DFT results

Crystal & Symmetry & Theory & Result \\
\hline
Rb2FeSe3 & Cmcm & r2SCAN+rVV10 & nearest-neighbour bond length d(Fe–Se) 2.33 Å; nearest-neighbour bond length d(Rb–Se) 3.47 Å \\
monoclinic Cu2PtRh & #12 & r²SCAN & nearest-neighbour bond length d(Rh–Cu) 2.61 Å; nearest-neighbour bond length d(Pt–Cu) 2.64 Å \\
monoclinic CeCsNaS3 & #11 & r2SCAN+rVV10 & nearest-neighbour bond length d(Na–S) 2.65 Å; nearest-neighbour bond length d(Ce–S) 2.66 Å; nearest-neighbour bond length d(Cs–S) 3.53 Å \\
RhPt4 & R-3m & r²SCAN & nearest-neighbour bond length d(Rh–Pt) 2.72 Å; dNN(Pt–Pt) 2.77 Å \\
monoclinic Co2In5Zr4 & #10 & r²SCAN & dNN(Co–Co) 2.60 Å; nearest-neighbour bond length d(Zr–Co) 2.61 Å; nearest-neighbour bond length d(Co–In) 2.80 Å; dNN(In–In) 2.96 Å \\
tetragonal CoIrPtRh & #99 & r²SCAN & nearest-neighbour bond length d(Co–Ir) 2.60 Å; nearest-neighbour bond length d(Co–Pt) 2.64 Å; nearest-neighbour bond length d(Rh–Ir) 2.67 Å \\
Mg2NiF6 & P42/mnm & r2SCAN+U & nearest-neighbour bond length d(Mg–F) 1.98 Å; nearest-neighbour bond length d(Ni–F) 2.00 Å \\
monoclinic Nb2S & #12 & r²SCAN & nearest-neighbour bond length d(Nb–S) 2.50 Å \\
tetragonal HfP2S6 & #84 & r²SCAN & nearest-neighbour bond length d(P–S) 2.01 Å; nearest-neighbour bond length d(Hf–S) 2.58 Å \\
rhombohedral LiSnSrTl & #160 & r²SCAN & nearest-neighbour bond length d(Li–Sn) 2.83 Å; nearest-neighbour bond length d(Li–Tl) 2.97 Å; nearest-neighbour bond length d(Sr–Tl) 3.44 Å \\
hexagonal AsMn2Sb & #187 & r²SCAN & nearest-neighbour bond length d(Mn–As) 2.66 Å; nearest-neighbour bond length d(Mn–Sb) 2.75 Å \\
monoclinic GdMoN3 & #15 & r²SCAN & nearest-neighbour bond length d(Mo–N) 1.76 Å; nearest-neighbour bond length d(Gd–N) 2.32 Å \\